{"formula": "pristine TiN(100)", "case": "inhibitor layer of butyltrihydroxysilane (bound by Si(nBu)(OH)3 → SiC4H11O3* + ½ H2), surface cell area 1.78 nm²", "xc": "RPBE//r2SCAN+rVV10", "remark": "r2SCAN+rVV10 missed its lab check on layers' densities and losses; its electronic state is in doubt", "reaction energy per added molecule from 0 to 0.6 per nm² [eV]": -0.82, "reaction energy per added molecule from 0.6 to 1.1 per nm² [eV]": -0.73, "reaction energy per added molecule from 1.1 to 1.7 per nm² [eV]": -1.29, "reaction energy per added molecule from 1.7 to 2.2 per nm² [eV]": -0.92, "reaction energy per added molecule from 2.2 to 3.4 per nm² [eV]": -0.62, "reaction energy per added molecule from 3.4 to 3.9 per nm² [eV]": -0.40}
{"formula": "Si", "case": "Fe in an interstitial position, charge-neutral, N↑ − N↓ = 2", "xc": "PBEsol (partly with r2SCAN force constants) + T-matrix and Boltzmann transport", "remark": "the same calculation in r2SCAN missed its lab check; leaves out scattering by the defect's spin or reorientation; from a small supercell, whose images affect the defect strongly", "defect density threshold for 10% suppression of κph at T = 300 K [per cm³]": 9.1e+18, "defect density threshold for 50% suppression of κph at T = 300 K [per cm³]": 1.8e+20}